Simulation summary

With HSE06 hybrid DFT, we obtain for the phosphorus-hafnium pair (P_Si–Hf_Si) in β-trisilicon tetranitride (charge 0, spin 1/2, about C1 symmetry, nucleus: N with 1 P at 1.57 Å, 1 Si at 1.72 Å and 1 Hf at 2.04 Å, 2.04 Å from the atom with the most spin) (remark: this charge is never the stable one) an isotropic ¹⁴N hyperfine coupling a of 21.4 MHz, an axial ¹⁴N hyperfine coupling b (A∥ = a + 2b) of 0.81 MHz, a quadrupole coupling eQVzz/h of ¹⁴N of 2.49 MHz, a field-gradient asymmetry η of 0.21, a net spin on the atom (in its Voronoi cell) of 0.055 electrons and a net s spin on the atom (in its PAW sphere) of 0.006 electrons.
With transition-state theory with Eckart tunneling on ωB97M-V//ωB97X-D3(BJ), we obtain for the gas-phase ligand exchange ScBr3 + SiCl4 → ScBr2Cl + SiBrCl3 (remark: not checked against measurements) a log10 of the reaction probability per collision (100 °C, high-pressure limit) of -11.6, a log10 of the reaction probability per collision (200 °C, high-pressure limit) of -10.3, a log10 of the reaction probability per collision (300 °C, high-pressure limit) of -9.4 and a log10 of the reaction probability per collision (400 °C, high-pressure limit) of -8.8.
Calculations on migration of the Zr_W–V_W pair in bcc wolfram (path: the lowest for long-range travel) with DFT (PBEsol) (remark: this method missed its lab check) yield a lowest principal value of the saddle's elastic dipole less the ground state's orientation average (positive if it expands the crystal) of -4.4 eV, a middle principal value of the saddle's elastic dipole less the ground state's orientation average (positive if it expands the crystal) of 3.1 eV and a highest principal value of the saddle's elastic dipole less the ground state's orientation average (positive if it expands the crystal) of 5.0 eV.
Calculations on tetragonal P42/nmc Hf₀.₅Zr₀.₅O₂ with Mg and Ta substituting 3.12% and 6.25% of the cations, respectively (no applied stress, one SQS realization with cell contents Zr₁₅Hf₁₄Ta₂MgO₆₄) with r2SCAN meta-GGA (remark: not checked against measurements) yield a mean optical permittivity of 4.89.
With HSE06 hybrid DFT, we obtain for Ge on C's site next to a vacancy of C in C (space group Fd-3m) (charge -1, spin 1/2, about C2h symmetry, nucleus: Ge with 6 C at 2.00 to 2.02 Å, part of the defect, 2.02 Å from the atom with the most spin) (remark: the isotropic part lacks core polarization) an isotropic ⁷³Ge hyperfine coupling a of 51.0 MHz and an axial ⁷³Ge hyperfine coupling b (A∥ = a + 2b) of -1.02 MHz.
Calculations on the reaction Al(CH3)2* → AlCH3* + CH3* (decomposition of an adsorbed fragment; the group's CH3 moves to a surface Ga atom that is bonded to its site, and its Al atom bonds to a surface As atom that is two bonds from its site) at two bonded surface atoms (Ga-CH3 and As-Al(CH3)2) on otherwise clean (110)-oriented GaAs surface (in-plane supercell area 1.35 nm²) with HSE06-D3(BJ)//r²SCAN+rVV10 (remark: r2SCAN+rVV10 missed its lab check on barriers; the surface rearranged as it relaxed) yield an activation barrier (from the start of the path) of 0.50 eV and a reverse barrier of 0.20 eV.
With optB88-vdW//rev-vdW-DF2, we obtain for the C(CH₃)CH₂CH₂CH₂CH ring adsorbed on the silicon-terminated (210) face of HfSi (axes ordered b < c < a) (remark: the same calculation in rev-vdW-DF2 missed its lab check on binding energies) a harmonic free energy of adsorption at 10 Pa (200 °C) of 0.28 eV, a harmonic free energy of adsorption at 10 Pa (300 °C) of 0.53 eV and a harmonic free energy of adsorption at 10 Pa (400 °C) of 0.79 eV.
With rev-vdW-DF2 on r²SCAN+rVV10 geometries, we obtain for the reaction Si-O + H2 → Si-H + H-O of one molecule with one Si-O bond in ZrSiO₄ in non-crystalline form (at one typical 1.65 Å bond of the attacked SiO4 unit, leaving O shared by 1 Si and 2 Zr, its other bonds at 98° and 139° to this one) (remark: barely checked against measurements; a learned potential made the glass; probably about 0.2 eV too low, to judge by coupled cluster on molecules; the search is unsure in glasses with a metal; the attacked bond doesn't fully break) a transition-state energy (relative to the free gas and the empty glass) of 2.42 eV.
Calculations on a single Mn adatom at an A step (with a square microfacet) of Pt(111) with RPBE yield an energy at the step's foot relative to the terrace of -0.835 eV.
With r²SCAN on HSE06 geometries, we obtain for the tantalum-calcium pair (Ta_Zr–Ca_Zr) in monoclinic zirconium oxide (space group #14) (charge 0, spin 1/2, about C1 symmetry, nucleus: O with 2 Zr at 2.01 Å and 1 Ca at 2.31 Å, 2.89 Å from the atom with the most spin) (remark: this charge is never the stable one) a quadrupole coupling eQVzz/h of ¹⁷O of 1.47 MHz and a net spin on the atom (in its Voronoi cell) of 0.039 electrons.
With BEEF-vdW on rev-vdW-DF2 geometries, we obtain for an ordered monolayer of the amine C10H6F17N (R-NH2 → RNH2*, R = 1H,1H,2H,2H-perfluorodecyl) on clean Ni(111) (grafting density 3.21 molecules/nm², 1 per simulation cell) (remark: this kind of calculation missed its lab check; such changes were mostly too negative) a change in work function on coating of -1.32 eV.
With HSE06-D3(BJ)//r²SCAN+rVV10, we obtain for the reaction Hf(OCH3)2* + F* + Si(CH3)3(OCH3)(g) → Hf(OCH3)3* + SiF(CH3)3(g) at a top Hf atom (originally bonded to 6 F; already out on the surface, 6.3 Å from its lattice site) on fluorine-terminated m-HfO₂(-111) with a F surface density of 18.3 nm⁻² (for a reconstructed variant of the surface, lateral cell area 1.31 nm²) (remark: not checked against measurements; includes a rearrangement of the surface; the surface has many rebuilt forms, and lower ones may exist; the surface is metastable, as it has a lower form) a reaction energy of the ligand's uptake of -0.35 eV.
With rev-vdW-DF2//r²SCAN+rVV10, we obtain for the reaction La* + 3 Cl* + DME(g) → La vacancy + LaCl3(DME)(g) (DME = 1,2-dimethoxyethane) at a top La atom (originally bonded to 8 Cl) on LaCl₃(10-10) slab (1.96 nm² slab cell) (remark: not checked against measurements) an overall reaction energy per atom removed of 2.78 eV.
With ωB97M-V/SMD//B3LYP-D4 with 12 explicit outer waters and a learned potential's vibrations, we obtain for the aqueous conversion of [Cu(C4H4O4)(H2O)2]⁻ (seesaw, singlet, ligand bound by 2 carboxyl O) to [Cu(C4H4O4)(H2O)]⁻ (linear, singlet, ligand bound by 1 carboxyl O) (balanced by liquid water; ligand, in any protonation state: succinate) (remark: not checked against measurements; unsure by about 10 kJ/mol) a standard Gibbs energy change at 25 °C of 18.0 kJ/mol.
With DFT (PBEsol), we obtain for W substituting for Al at the coincidence interface of Al3Sc(111) with N-terminated WC-type TaN(0001) (one solute atom per 0.87 nm², matched at 1:4 surface cells, rotated by 0°, TaN strained by -1.6% and -1.6%) (remark: the same calculation in r2SCAN missed its lab check; an idealized interface, with no sites tried inside the TaN; a lower, rearranged form isn't counted; the conductor would break within itself first; the fracture surfaces are metastable) a Rice-Wang change in the work of separation per solute atom (negative if embrittling) (solute on the Al3Sc fracture surface) of 0.35 eV.
Calculations on vacancy-mediated rhodium diffusion in titanium (Ti) (space group #194) (on the Ti sublattice, in a pair with one Ti vacancy) with r2SCAN meta-GGA (remark: not checked against measurements) yield a solute-vacancy binding energy (positive if they attract) of 0.26 eV.
Calculations on an In atom (bonded to 5 O; 3.64 Å from the defect) at interstitial H (charge -1; as H on metal; nearest metals Ga at 1.7 Å, Ga at 1.9 Å, Ga at 2.8 Å, Ga at 2.9 Å and In at 3.3 Å) in amorphous In-Ga-Zn oxide (In:Ga:Zn = 3:2:1) with HSE06 on r²SCAN geometries (remark: such values missed their lab check, which had only other elements; a learned potential made the glass; usually not the lowest form at this charge) yield a quadrupole coupling C_Q of ¹¹⁵In of -367 MHz.
With r²SCAN+rVV10 on rescaled r²SCAN geometries, we obtain for He migration by the interstitial mechanism in Ta (space group P42/mnm) (remark: not checked against measurements) a migration barrier for diffusion along [001] (without zero-point energy) of 0.50 eV and a migration barrier for diffusion along [001] (with zero-point energy from r2SCAN) of 0.47 eV.
With r²SCAN+rVV10, we obtain for Hf₀.₅Zr₀.₅O₂ + 3.12 at.% Sr (cation basis), orthorhombic Pbca, antipolar, with 1.56% of O sites empty to balance the dopant charge (εxx = εyy = -3% referred to the polar phase's (111) plane, this phase's own lowest-energy orientation, one SQS realization, Zr₁₆Hf₁₅SrO₆₃) (remark: not checked against measurements) a calculated band gap (counting any defect levels) of 4.51 eV.
Calculations on ZrO₂ + 12.5 at.% Gd (cation basis), orthorhombic Pbca, antipolar, with 3.12% of O sites empty to balance the dopant charge (εxx = εyy = +2% referred to the polar phase's (001) plane, this phase's own lowest-energy orientation, one SQS realization, Zr₂₈Gd₄O₆₂) with DFT-LDA (remark: not checked against measurements; a more distorted form of the stress-free polar phase is lower) yield an energy relative to the polar Pca21 film of -28.0 meV per formula unit.
Calculations on the reaction Ru(CH2CHCH2)2(cod)* → Ru(CH2CHCH2)(cod)* + CH2CHCH2* on Ru(0001) precovered with 7.5 NH per nm² (1.59 nm² cell, cod: 1,5-cyclooctadiene) with harmonic transition-state theory on optB88-vdW//rev-vdW-DF2 (remark: the same calculation in rev-vdW-DF2 missed its lab check on clean surfaces' barriers; the layer has a lower arrangement that the search missed; may be too fast, as any rise to the separated fragments isn't counted) yield a log10 of the forward rate constant in s⁻¹ (200 °C) of 0.2, a log10 of the forward rate constant in s⁻¹ (300 °C) of 2.5, a log10 of the forward rate constant in s⁻¹ (400 °C) of 4.2 and a log10 of the reaction probability per collision from the gas (300 °C, if the layer doesn't block it) of -5.8.
Calculations on Mn on La's site in hexagonal La2O3 (space group P-3m1) (charge +2, spin 1, about C3v symmetry, nucleus: La with 7 O at 2.35 to 2.73 Å, 4.03 Å from the atom with the most spin, mean of 6 alike) with HSE06 hybrid DFT (remark: hardly checked against measurements for such a metal; the isotropic part lacks core polarization) yield a principal ¹³⁹La hyperfine value (smallest in size) of 0.15 MHz, a principal ¹³⁹La hyperfine value (middle in size) of 1.21 MHz and a principal ¹³⁹La hyperfine value (largest in size) of 1.40 MHz.
Calculations on arsenic substituting for oxygen in wurtzite zinc(II) oxide (spin magnetic moments of 2 and 1 μB in charge states +1 and 0, respectively) with HSE06 hybrid DFT (remark: from an extrapolated curve; such barriers missed their lab check, and real ones can be far lower) yield a classical capture barrier from the configuration-coordinate curves (electron capture at charge +1) of 0.12 eV and a classical capture barrier from the configuration-coordinate curves (hole capture at charge 0) of 0.24 eV.
Calculations on a surface Hf atom (bonded to 5 O, and to O of the adsorbate; 1.4 Å below the adsorbate-free surface's top heavy atom) beside reacted atomic O (turned into H2NO (with NH2 from the slab, on Hf)) on aminated m-HfO₂(001) with 3.8 bridging NH₂/nm² and 3.8 bridging OH/nm² (adsorbate coverage of 0.95 per nm²) with r²SCAN ΔSCF on r²SCAN+rVV10 geometries (remark: its lab check passed, but had no case like this; the surface is metastable, as it has a lower form; other products may be lower; less sure for a transition metal in a compound) yield a core-level Hf 4f7/2 binding-energy shift (relative to the substrate's own line) of -0.15 eV, an initial-state part of the Hf 4f7/2 shift (relative to the substrate's own line) of -0.33 eV and a final-state (screening) part of the Hf 4f7/2 shift (relative to the substrate's own line) of 0.18 eV.